Computed values

Hf3ZrSi2 (Fmm2); r2SCAN; electronic density of states near the Fermi level (within about 0.4 eV) 0.396 states/eV per atom; ω_max(Γ) of the simulation cell 345.5 1/cm; ΔH_mix relative to Hf2Si (I4/mcm) and Zr2Si (I4/mcm) 3.014 meV atom⁻¹
NbC (Amm2); rev-vdW-DF2; electronic density of states near the Fermi level (within about 0.4 eV) 0.755 states/eV per atom
La6Sb3Se2S (C2/m); HSE06; electronic density of states near the Fermi level (within about 0.4 eV) 0.350 states/eV per atom; ω_max(Γ) of the simulation cell 196.0 1/cm; ΔH_mix relative to La2SbSe (P4/mmm) and La2SbS (P4/mmm) -1.009 meV atom⁻¹
Co2RuFeZr2Sc2 (I4mm); PBEsol; electronic density of states near the Fermi level (within about 0.4 eV) 0.527 states/eV per atom; G_Hill 67.64 GPa; isotropic Young's modulus in the Voigt–Reuss–Hill (VRH) scheme 177.0 GPa; ω_max(Γ) of the simulation cell 307.1 1/cm; ΔH_mix relative to ScZrRuCo (P4mm) and ScZrFeCo (P4mm) 6.065 meV atom⁻¹; Poisson's ratio νH in the Hill approximation 0.308
Al4RuCuCo6 (I4mm); LDA; electronic density of states near the Fermi level (within about 0.4 eV) 1.045 states/eV per atom; spin polarization near EF -39.77 %; maximum site-projected spin moment 1.248 μB
NbLuSe4 (C2/c); LDA (VWN); electronic density of states near the Fermi level (within about 0.4 eV) 0.155 states/eV per atom
Cu2ZrSiGe (Cmcm); PBEsol (remark: doubtful: it relaxed to a cell whose proportions differ from the given one's by over 8%); electronic density of states near the Fermi level (within about 0.4 eV) 0.277 states/eV per atom; G_Hill 58.67 GPa; isotropic Young's modulus in the Voigt–Reuss–Hill (VRH) scheme 155.4 GPa; ω_max(Γ) of the simulation cell 450.1 1/cm; ΔH_mix relative to ZrCu2Si2 (I4/mmm) and ZrCu2Ge2 (I4/mmm) 4.627 meV atom⁻¹; Poisson's ratio νH in the Hill approximation 0.325
Ga2B2N2SbAs (Cm); r2SCAN+D4; electronic density of states near the Fermi level (within about 0.4 eV) 0.069 states/eV per atom
Sn3WS6Te2 (P3m1), at the lattice parameters of WMo3S6Te2; r2SCAN+rVV10 (remark: doubtful); electronic density of states near the Fermi level (within about 0.4 eV) 0.271 states/eV per atom
AuSrSb (Amm2); HSE06; electronic density of states near the Fermi level (within about 0.4 eV) 0.167 states/eV per atom
AuPd (R-3m); LDA; electronic density of states near the Fermi level (within about 0.4 eV) 0.888 states/eV per atom
Mg4Pt3AuSb4 (P-43m); r2SCAN (remark: doubtful); electronic density of states near the Fermi level (within about 0.4 eV) 0.286 states/eV per atom; ΔH_mix relative to MgPtSb (F-43m) and MgAuSb (F-43m) -24.59 meV atom⁻¹
FeS (P63/mmc); r2SCAN; electronic density of states near the Fermi level (within about 0.4 eV) 0.857 states/eV per atom; ω_max(Γ) of the simulation cell 390.9 1/cm
BiAu4Ca4Sb3 (P-43m); PBEsol; electronic density of states near the Fermi level (within about 0.4 eV) 0.104 states/eV per atom; G_Hill 30.58 GPa; isotropic Young's modulus in the Voigt–Reuss–Hill (VRH) scheme 79.14 GPa; elastic stiffness constant C11 101.2 GPa; elastic stiffness constant C12 45.37 GPa; elastic stiffness constant C44 32.51 GPa
L10 NiPd (P4/mmm); r2SCAN (remark: doubtful); electronic density of states near the Fermi level (within about 0.4 eV) 1.330 states/eV per atom; ω_max(Γ) of the simulation cell 237.0 1/cm; maximum site-projected spin moment 0.869 μB
YCl (C2/m); optPBE-vdW; electronic density of states near the Fermi level (within about 0.4 eV) 1.126 states/eV per atom
VAu (P2/m); r2SCAN+rVV10 (remark: doubtful: the cells may differ in a second way, such as a distortion that only some of them made, so their differences needn't come from the stated change); electronic density of states near the Fermi level (within about 0.4 eV) 0.978 states/eV per atom
GeP2 (Pa-3); optB88-vdW; electronic density of states near the Fermi level (within about 0.4 eV) 0.347 states/eV per atom
Sn3Si3Ge2 (Cm); r2SCAN; electronic density of states near the Fermi level (within about 0.4 eV) 0.047 states/eV per atom; ΔH_mix relative to Si3Ge (C2/m) and Sn3Ge (C2/m) 91.27 meV atom⁻¹
Zn3Ag6AuCd2 (C2/m); r2SCAN; electronic density of states near the Fermi level (within about 0.4 eV) 0.260 states/eV per atom; ω_max(Γ) of the simulation cell 175.3 1/cm; ΔH_mix relative to AuAg2Zn (P4/mmm) and CdAg2Zn (P4/mmm) 5.196 meV atom⁻¹
AgZnPd10 (C2/m); optB86b-vdW; electronic density of states near the Fermi level (within about 0.4 eV) 1.281 states/eV per atom
Lu2Pt2Ga (C2/m); r2SCAN; electronic density of states near the Fermi level (within about 0.4 eV) 0.546 states/eV per atom; ω_max(Γ) of the simulation cell 220.4 1/cm
VTiZrO (Immm); r2SCAN; electronic density of states near the Fermi level (within about 0.4 eV) 0.733 states/eV per atom; G_Hill 72.69 GPa; isotropic Young's modulus in the Voigt–Reuss–Hill (VRH) scheme 190.8 GPa; ω_max(Γ) of the simulation cell 506.8 1/cm; ΔH_mix relative to ZrTi2O (Cmmm) and ZrV2O (Cmmm) 5.678 meV atom⁻¹; Poisson's ratio νH in the Hill approximation 0.313
GaInCo4Y4 (C2/m); WC; electronic density of states near the Fermi level (within about 0.4 eV) 0.977 states/eV per atom; spin polarization near EF -14.94 %; maximum site-projected spin moment 0.476 μB
NiCuSn2 (P-3m1); HSE06; electronic density of states near the Fermi level (within about 0.4 eV) 0.329 states/eV per atom
AlNi4Ru2Ge5 (I4/mmm); LDA; electronic density of states near the Fermi level (within about 0.4 eV) 0.418 states/eV per atom
SrFe2PAs (I4mm); r2SCAN-L; electronic density of states near the Fermi level (within about 0.4 eV) 0.705 states/eV per atom
In2CdCo6Sc3 (C2/m); HISS+SOC; electronic density of states near the Fermi level (within about 0.4 eV) 0.303 states/eV per atom
Sn2AuAg7Sb2 (Fmm2); PBEsol; electronic density of states near the Fermi level (within about 0.4 eV) 0.307 states/eV per atom; G_Hill 15.33 GPa; isotropic Young's modulus in the Voigt–Reuss–Hill (VRH) scheme 43.52 GPa; ω_max(Γ) of the simulation cell 151.2 1/cm; ΔH_mix relative to Ag4SnSb (P4mm) and Au4SnSb (P4mm) -2.741 meV atom⁻¹; Poisson's ratio νH in the Hill approximation 0.420
CoGe (Pnma); MS1; electronic density of states near the Fermi level (within about 0.4 eV) 0.615 states/eV per atom
NbV3Hf2N6 (P-6m2), at the lattice parameters of Hf2Ta3NbN6; r2SCAN; electronic density of states near the Fermi level (within about 0.4 eV) 0.440 states/eV per atom
Ga4Zr3LuLa2 (C222); OFR2; electronic density of states near the Fermi level (within about 0.4 eV) 1.049 states/eV per atom